Mo2WPd3AlGe2 (Pm), on the lattice of Mo2WCo3AlGe2 / HSE06 / calculated band gap 0.00 eV
Ga2AlPTe3 (Cm, no. 8) / M06-2X (remark: doubtful) / calculated band gap 3.03 eV
Ag6TeO6 (R-3) / HSE06 / calculated band gap 1.21 eV
chalcopyrite CuGaTe2 (I-42d), +3% uniaxial strain along [100] / HSE06 / calculated band gap 1.26 eV [observed: unstrained CuGaTe2 (chalcopyrite, I-42d): band gap = 1.2 eV (300 K)]
Sn3HfSSe7 (Cm, no. 8), +1% uniaxial strain along [010] / HISS / calculated band gap 0.78 eV
AgNaZnSiTe4 (I-4, no. 82), on the lattice of AgCuZnSiTe4 / HSE06 / calculated band gap 1.41 eV
Fe3Co2Ni7 (C2) / HSE06 / calculated band gap 0.00 eV
Li2NbVTe4 (P-6m2, no. 187) / HSE06 / calculated band gap 0.53 eV
Sc5Rh4Cu (P4/mmm, no. 123) / HSE06 / calculated band gap 0.00 eV
Sn6NO (R-3, no. 148) / HSE06 / calculated band gap 0.00 eV
ordered Cs0.5Rb1.5PF5 (Pmm2, no. 25) / LDA / calculated band gap 4.49 eV
Hf4MnFe3 (P4/mmm), at 2 GPa / HSE06 / calculated band gap 0.00 eV
Y5Lu3Sb8 (R-3m, no. 166), on the lattice of Y5Sc3Sb8 / r²SCAN / calculated band gap 0.00 eV
Ta2MoO8 (Cmm2), +0.8% biaxial strain in the (100) plane / PBE0@PBE / calculated band gap 3.61 eV
Zr2CrWTa4C8 (P-1, no. 2), -1.5% biaxial strain in the (001) plane / HSE06 / calculated band gap 0.00 eV
InGaAl2P4 (R3m) / r²SCAN / calculated band gap 1.53 eV
Ba4IrS6 (R-3c, no. 167) / HSE06 / calculated band gap 0.00 eV
C6H14N2Te10 (P-1) / HSE06+D3(BJ) / calculated band gap 1.26 eV
Sr4Sn3O10 (I4/mmm, no. 139), +2.4% biaxial strain in the (100) plane / r²SCAN / calculated band gap 2.24 eV
ordered In0.25Ga0.75Sb0.5As0.5 (P3m1, no. 156) / HSE06 / calculated band gap 0.00 eV
Sn3SSe3Te2 (P3m1, no. 156) / N12-SX / calculated band gap 0.00 eV
C6H6BIO2 (P-1, no. 2), at 1 GPa / HSE06+D3 / calculated band gap 4.27 eV
YNbS4 (I41/a, no. 88) / PBEsol / calculated band gap 0.77 eV
YbZn (Pm-3m), on the lattice of YbPt / HSE06 / calculated band gap 0.00 eV